Ga$_3$NP$_2$ (No. 156), substitutional oxygen on the nitrogen site, 1 in every 4 substituted by LDA → substitution energy -2.03 eV